First-principles data

At the HSE06 level, Pd8Sn3 in C2/m (+1.5% uniaxial strain along [100]) (remark: doubtful: the average over energy may be far from the value at the Fermi level itself, and can even change the other way) shows an electronic density of states near the Fermi level (within about 0.4 eV) of 0.301 states/eV per atom.
According to GGA-PBEsol, InBiSe2 in Pm has an electronic density of states near the Fermi level (within about 0.4 eV) of 0.394 states/eV per atom and a ΔE relative to the R3m ordered structure (40% unlike pairs) of 53.25 meV per atom.
At the LDA level, InGaB5Sb7 in R3m shows an electronic density of states near the Fermi level (within about 0.4 eV) of 0.182 states/eV per atom.
According to r²SCAN, Zn3Cd3Se5Te in C2/m has an electronic density of states near the Fermi level (within about 0.4 eV) of 0.214 states/eV per atom.
At the HSE06 level, MnCo4Ge6 in I-42m shows an electronic density of states near the Fermi level (within about 0.4 eV) of 0.203 states/eV per atom, a spin polarisation in the vicinity of the Fermi level of 6.51 % and a max. atomic spin moment m_s of 4.515 μB.
According to LDA, VHf3S4Te4 in P3m1 (+2.4% shear strain between [11-20] and [0001]) has an electronic density of states near the Fermi level (within about 0.4 eV) of 0.424 states/eV per atom, a spin polarisation in the vicinity of the Fermi level of 29.92 % and a max. atomic spin moment m_s of 1.382 μB.
At the AM05 level, As9Se4S2 in P-1 shows an electronic density of states near the Fermi level (within about 0.4 eV) of 0.323 states/eV per atom.
According to r²SCAN, Sc6SnTe4S in C2/m (on the lattice of Sc6GeTe4S) has an electronic density of states near the Fermi level (within about 0.4 eV) of 0.523 states/eV per atom.